DFT results

* reconstructed bare β-Si3N4(0001), one impact of a neutral 5 eV Cl atom, incidence along the surface normal, lateral distance 1.78 Å to the N atom 0.8 Å below the top and 0.46 Å to the Si atom 1.9 Å below the top, slab temperature 0 K: RPBE molecular dynamics (remark: not checked against measurements; one trajectory, not a mean) max. Cl depth relative to the highest host atom (positive below, negative above) 0.27 Å, E_recoil,max (slab atoms) 0.62 eV